Calculated properties

crystal; space group; system; method; result; lab value
scandium gallium nitride (Sc4GaN3); P6_3/mmc; S at the N position (S_N) (site 1 of 2), doped with 16.7% sulfur; HISS; D(E) averaged from about 0.4 eV below to about 0.4 eV above E_F 0.233 states/eV per atom; -
beta-arsenic(III) telluride; -; nanosheet, 1-layer; PBEsol+D3; harmonic mean of the directional hole effective masses 0.213 mₑ; -
MoP2 (molybdenum diphosphide); Cmc2_1; Br at the P position (Br_P) (4-fold site), site fraction 1/24; r2SCAN+D3(BJ)+SOC; D(E) averaged from about 0.4 eV below to about 0.4 eV above E_F 0.203 states/eV per atom; -
hafnium niobium nitride (Hf5NbN6); R32; -; GGA-PBEsol; bulk modulus B_0 287 GPa; -
Gd2S3-type yttrium(III) oxide; Pnma; -; HSE06 hybrid DFT; calculated minimum vertical band gap 4.321 eV; Y2O3 (Ia-3): band gap = 5.6 eV (approximate value)
ordered Ta1.5Nb0.5TiC3; P3m1; -; r2SCAN-L; D(E) averaged from about 0.4 eV below to about 0.4 eV above E_F 0.331 states/eV per atom; -
TiZr2GeO8; Cmmm; N at the O position (N_O) (next to 1 Ge and 2 Zr), site fraction 1/32; HSE06 hybrid DFT; "lattice constant a 6.562 Å; cell length b 6.667 Å; c-axis lattice parameter 6.211 Å; average of the 3 shortest interatomic distances from the doping site 2.081 Å; relative variation of the volume per atom 0.488 %"; -
potassium sodium palladium selenide (KNaPdSe2); Cmc2_1; Al at the Pd position (Al_Pd), site fraction 1/6; r2SCAN meta-GGA; "lattice constant a 3.773 Å; cell length b 11.49 Å; c-axis lattice parameter 11.68 Å; average of the 4 shortest interatomic distances from the doping site 2.444 Å; relative variation of the volume per atom 0.908 %"; -